Calculated properties

[hybrid DFT (HSE06)] Ge vacancy near the Al₂O₃/Ge(001) interface, site coordinated to 4 Ge in the Ge layer, 3.3 Å below its upper (001) interface with Al₂O₃ (interface 1) (remark: one site in one model; one charge is only metastable; includes a wider rearrangement of the stack; its rebonding leaves an atom further out short of a bond; not converged with the cell's size; this method missed its lab check; includes rebonding): vertical trap level ET − EV(Ge) for charge +1 → 0 = -0.01 eV, lattice relaxation energy following the vertical +1 → 0 transition = 0.32 eV, configuration coordinate displacement ΔQ for the +1/0 transition = 3.7 amu^½ Å
[harmonic transition-state theory on optB88-vdW//rev-vdW-DF2] the reaction Rh(MeCp)(chd)* → Rh(chd)* + (MeCp)* on Rh(111) precovered with 7.6 CO per nm², 1.57 nm² cell, chd: 1,3-cyclohexadiene (remark: the same calculation in rev-vdW-DF2 missed its lab check on clean surfaces' barriers; the saddle is mainly another motion than the bond's breaking; may be too fast, as any rise to the separated fragments isn't counted): base-10 logarithm of the forward reaction rate constant in s⁻¹ at 200 °C = 8.3, base-10 logarithm of the forward reaction rate constant in s⁻¹ at 300 °C = 9.0, base-10 logarithm of the forward reaction rate constant in s⁻¹ at 400 °C = 9.5
[DFT (r2SCAN)] diffusion of W along the fcc Ir Σ5 (210)[001] symmetric tilt GB (remark: this method missed its lab check): Ea along [001], with any defect formation energy included = 3.00 eV, Ea along [12̄0], with any defect formation energy included = 3.20 eV, activation energy in the easiest direction minus the bulk value = -1.86 eV, segregation-corrected activation energy difference, Qgb + E_seg − Q_bulk (easiest direction) = -1.97 eV
[rev-vdW-DF2] HCO(ads) on PF₃-precovered Ru(0001) with a PF₃ areal density of 2.9 × 10^14 cm⁻², 1.02 nm² of surface per periodic cell: smallest bond length between C of the adsorbate and Ru of the surface = 2.01 Å, smallest bond length between O of the adsorbate and Ru of the surface = 2.14 Å, length of the C–H bond in the adsorbed state = 1.11 Å, length of the C–O bond in the adsorbed state = 1.33 Å
[HSE06 on r²SCAN geometries] a-InGaO (In:Ga = 1:5), O atom (bonded to 2 In and 1 Ga; 3.35 Å from the defect) at an O vacancy holding one H (charge -1; as H on metal; the missing O was bonded to 1 In and 2 Ga; nearest metals Ga at 1.3 Å, Ga at 1.8 Å, In at 2.4 Å, Ga at 3.1 Å and Ga at 3.6 Å) (remark: such values missed their lab check; a learned potential made the glass; the structure isn't a minimum in HSE06; it may ionize in a larger cell; metals trap two of the electrons, and in HSE06 such forms are almost never as stable as charge +1): ¹⁷O QCC (C_Q) = 4.48 MHz
[DFT (r2SCAN)] 4H-carborundum (P6₃mc, hexagonal), vanadium substituting for Si neighboring B substituting for C, 4H host, defect charge 0, C site (C–Si 4 × 1.89 Å) and Si site (Si–C 4 × 1.88–1.89 Å) (remark: such values missed their lab check): C 1s binding-energy shift from the defect-free crystal in the initial-state approximation (average of 3 atoms 2.4 Å from the defect center) = 0.04 eV, Si 2p binding-energy shift from the defect-free crystal in the initial-state approximation (average of 3 atoms 2.5 Å from the defect center) = -0.35 eV, Si 2p binding-energy shift from the defect-free crystal in the initial-state approximation (average of 4 atoms 3.2 Å from the defect center) = 0.06 eV, C 1s EB(defective) − EB(pristine) in the initial-state picture for an atom 3.3 Å from the defect centre = -0.09 eV, Si 2p binding-energy shift from the defect-free crystal in the initial-state approximation (average of 3 atoms 3.8 Å from the defect center) = 0.11 eV, C 1s EB(defective) − EB(pristine) in the initial-state picture for an atom 4.0 Å from the defect centre = 0.19 eV
[LAK on r²SCAN geometries] amorphous In-Zn oxide (In:Zn = 2:1), O atom (bonded to 3 In and 1 Zn; 3.51 Å from the defect) at interstitial H (charge +1; as a hydroxyl; nearest metals Zn at 2.4 Å, In at 2.5 Å, Zn at 2.5 Å, In at 2.9 Å and Zn at 3.1 Å) (remark: such values missed their lab check; a learned potential made the glass; the sign means little, as η is near 1): ¹⁷O QCC (C_Q) = 2.21 MHz
[DFT (r2SCAN)] amorphous In-Ga-Zn oxide (In:Ga:Zn = 2:1:2), Ga atom (bonded to 4 O; 3.67 Å from the defect) at an O vacancy (charge 0; the missing O was bonded to 1 In, 1 Ga and 1 Zn; nearest metals Ga at 1.7 Å, Zn at 1.8 Å, Zn at 2.6 Å, In at 2.9 Å and Ga at 3.7 Å) (remark: not checked against measurements; a learned potential made the glass; with the core hole its sign may differ): initial-state ΔBE(Ga 1s) vs. the Ga mean in the defect-free film = 0.02 eV, ΔEB(Ga 1s, initial state) with respect to the same site in the defect-free cell = -0.07 eV
[DFT (r2SCAN)] monoclinic Hf₀.₅Zr₀.₅O₂, space group P21/c, doped with silver (6.25% of cation sites) and containing 4.69% compensating oxygen vacancies, zero external stress, random alloy modelled by one Hf₁₅Zr₁₅Ag₂O₆₁ SQS (remark: not checked against measurements): smallest pseudocubic lattice constant = 5.140 Å, intermediate pseudocubic lattice constant = 5.199 Å, longest pseudocubic lattice parameter = 5.328 Å
[transition-state theory on r²SCAN+rVV10 with PBEsol's prefactor] single Ti adatom at an A step (with a square microfacet) of Zr(0001) (remark: this method missed its lab check on barriers; functionals disagree on its spin; the slab's magnetism may be an artefact): step-edge diffusion hop rate per path along the lower side of the step at 25 °C = 99000 s⁻¹, step-edge diffusion hop rate per path along the lower side of the step at 100 °C = 3.4e+06 s⁻¹, step-edge diffusion hop rate per path along the lower side of the step at 250 °C = 1.9e+08 s⁻¹, step-edge diffusion hop rate per path along the lower side of the step at 400 °C = 1.8e+09 s⁻¹
[ωB97X-D3(BJ)] the transition state of the gas-phase protolysis MoCl4F + HF → MoCl3F2 + HCl, doublet path: imaginary frequency ν‡ (absolute value) = 651 cm⁻¹, net Hirshfeld charge on the first reactant moiety = 0.10 e, integrated spin density on the atoms of reactant 1 = 0.97
[HSE06-D3(BJ)//r²SCAN+rVV10] (110) facet of NiF₂, reaction Ni(py)* + pyridine(g) → Ni(py)2* (py = pyridine) at a top Ni atom (originally bonded to 5 F), simulation cell with a 1.20 nm² cross-section parallel to the surface (remark: not checked against measurements; a state may be metastable): ΔE_rxn for the ligand-uptake step = -0.37 eV
[LAK on r²SCAN geometries] amorphous multicomponent oxide with In, Ga and Zn cations in a mole ratio of 2:3:1, Ga atom (neighbours O at 1.80, 1.85 and 1.93 Å; nearest metal In at 2.99 Å; 1.68 Å from the defect) with the most spin in its sphere at an O vacancy with one H 2.3 Å away (charge 0; as H on metal; the missing O was bonded to 2 In and 1 Ga; the metals nearest to the vacant site are Ga at 1.7 Å, In at 1.8 Å, In at 2.5 Å, Ga at 2.9 Å and Zn at 3.1 Å) (remark: a learned potential made the glass; this form is never the stable one in HSE06): s-channel spin population in the atom's projector augmented-wave sphere = 0.048 electrons, p spin population ρp inside the atom's PAW sphere = 0.064 electrons, d-projected spin population within the atomic PAW sphere = 0.009 electrons
[DFT (r2SCAN)] metallic silver (Fm3̄m, cubic), under [111] uniaxial tensile stress (remark: past the first instability in r2SCAN): true tensile stress σ at ε = 22.5% = 12.3 GPa, true tensile stress σ at ε = 23.8% = 12.1 GPa, true tensile stress σ at ε = 25% = 11.8 GPa
[DFT (r2SCAN)] Mo substitution for Ti at the (131) TB of C54 TiSi₂, one solute per 0.73 nm² of boundary, lattice parameters ordered a < b < c (remark: not checked against measurements): effect of solute on work of separation, per solute atom, Rice-Wang (positive = cohesion-enhancing, negative = embrittling), without solute rearrangement to other surface sites = 0.44 eV, change in work of separation per unit area (solute left in its as-cleaved position) = 0.10 J/m², free-surface segregation energy ΔE_seg^FS in TiSi₂, relative to the solute on a substitutional bulk site, with the solute where cleavage leaves it (negative = segregation favored) = 0.51 eV
[hybrid DFT (HSE06)] rutile (titanium(IV) oxide), Co substituting for Ti, charge -1, spin 2, about D2h symmetry, nucleus: Ti with 6 O at 1.90 to 1.99 Å, 2.93 Å from the atom with the most spin, mean of 2 alike (remark: the ground state is unsure): Voronoi atomic spin population ρ = -0.003 electrons, net s-electron spin within the atom's projector augmented-wave sphere = -0.001 electrons, d-orbital spin population in the atom's PAW sphere = -0.004 electrons
[G0W0@ωB97X-D3(BJ)//ωB97X-D3(BJ)] gaseous BMe2(tBu), name: (tert-butyl)dimethylborane (remark: not checked against measurements): vertical ionization energy from occupied level 13 (counted from the HOMO, degenerate levels as one) = 21.8 eV, vertical ionization energy from occupied level 14 (counted from the HOMO, degenerate levels as one) = 22.3 eV, vertical ionization energy from occupied level 15 (counted from the HOMO, degenerate levels as one) = 22.8 eV, vertical ionization energy from occupied level 16 (counted from the HOMO, degenerate levels as one) = 25.2 eV
[harmonic transition-state theory on RPBE//rev-vdW-DF2] the reaction SiH3N(CH3)2* → N(CH3)2* + SiH3* on Si-terminated tetragonal WSi2(112) precovered with 12.9 O per nm², 1.24 nm² cell (remark: the surface itself rearranges; may include a further rebuilding of the surface; may be too fast, as any rise to the separated fragments isn't counted): base-10 logarithm of the forward reaction rate constant in s⁻¹ at 200 °C = -6.2, base-10 logarithm of the forward reaction rate constant in s⁻¹ at 300 °C = -2.8, base-10 logarithm of the forward reaction rate constant in s⁻¹ at 400 °C = -0.4, log10 of the probability of reaction per impinging gas molecule at 300 °C, provided the layer does not block it = -21.6
[DD-PBE0 on HSE06 geometries] cubic diamond (carbon), substitutional S impurity neighboring a substitutional N impurity, charge +2, spin 1/2, about C3v symmetry, nucleus: N with 3 C at 1.49 Å and 1 S at 1.98 Å, part of the defect and with the most spin: ¹⁴N isotropic hyperfine coupling constant = 93.3 MHz, dipolar hyperfine coupling T of ¹⁴N (A∥ = A_iso + 2T) = 28.0 MHz, e²Qq/h (¹⁴N) = -2.46 MHz, Voronoi atomic spin population ρ = 0.442 electrons
[DFT-PBEsol] diffusion of B along the Ru(0001)–TiN(111) coincidence boundary, TiN being N-terminated, coincidence-site match of 16:13 surface cells, θ = 13.9°, TiN strain 0.3%, 0.3% (remark: the same calculation in r2SCAN missed its lab check; an idealized interface): relative energy of substitutional B, referenced to the most stable B state there = 0.80 eV, E(B_i) − E(most stable B state there) = 0.00 eV
[HISS] indium monophosphide, In antisite on the P site, μ_tot(q = +2) = 2 μB, μ_tot(q = +1) = 3 μB (remark: the spin is unsure; this method missed its lab check): E(+2/+1) - E_VBM = 0.30 eV, E_CBM - E(+2/+1) = 1.43 eV
[optB86b-vdW on r²SCAN geometries] zirconium disilicide (Cmcm, orthorhombic), Ti substituting for Zr, chemical-potential range limited by precipitation of the pure elements or by vacancies forming spontaneously, without other compounds as competing phases (remark: not checked against measurements): Ti impurity formation energy in the Zr-rich limit, referenced to bulk Ti = 0.57 eV, Ti impurity formation energy in the Si-rich limit, referenced to bulk Ti = -1.44 eV
[r²SCAN+rVV10 on r²SCAN geometries] interstitially incorporated Ni in amorphous Si₄O₅N₂, charge 0 e, most stable site in each amorphous cell, cell-averaged (remark: not checked against measurements; a learned potential made the glass): insertion energy relative to bulk Ni = 1.29 eV, solution energy relative to a free Ni atom = -3.56 eV
[rev-vdW-DF2] fluorine loss from adsorbed SiH₃F (SiH₃F* → SiH₃* + F*) on the Ni/Si-terminated NiSi(010) slab with bulk axes b < a < c (remark: this method missed its lab check): barrier height from the adsorbed reactant to the transition state = 0.62 eV, TS energy vs. gas-phase reactant = -0.28 eV